Calculated properties

[HSE06-D3(BJ)//r2SCAN+rVV10 with a ωB97M-V cluster correction] hydroxylated α-cristobalite SiO2(101) (single silanols, 4.9 OH/nm²), reaction O-BMe2* + NH3 → O-BMe(NH2)* + CH4 (co-reactant's ligand exchange; following O-H* + BMe3 → O-BMe2* + CH4; the grafted B is bonded to one O of the surface), simulation cell of area 1.63 nm² (remark: r2SCAN+rVV10 missed its lab check on barriers): energy barrier relative to the adsorbed reactants = 1.77 eV, energy of the transition state with respect to the infinitely separated reactants = 0.80 eV, reverse barrier from the adsorbed products = 2.26 eV